Computed values

1. Rb2KHgF5 (Immm): r2SCAN per-atom electron population of the occupied Rb(4p) states 6.0, centre of gravity of the occupied Rb 4p states with respect to the top of the valence band -8.79 eV, per-atom electron population of the occupied K(3p) states 6.0, centre of gravity of the occupied K 3p states with respect to the top of the valence band -12.36 eV, per-atom electron population of the occupied Hg(5d) states 9.9, centre of gravity of the occupied Hg 5d states with respect to the top of the valence band -4.19 eV